DFT results

harmonic transition-state theory on r²SCAN+rVV10//rev-vdW-DF2 gives the reaction Ir(MeCp)(chd)* → Ir(cyclo[CH2CHCHCHCHCH])(MeCp)* + H* on Ir(111) precovered with 7.4 O per nm² (1.61 nm² cell, chd: 1,3-cyclohexadiene) (remark: the same calculation in rev-vdW-DF2 missed its lab check on clean surfaces' barriers; an adsorbed state may be short-lived; may be too fast, as any rise to the separated fragments isn't counted) a log10 of the forward rate constant in s⁻¹ at 200 °C of 10.2, a log10 of the forward rate constant in s⁻¹ at 300 °C of 10.7 and a log10 of the forward rate constant in s⁻¹ at 400 °C of 11.1.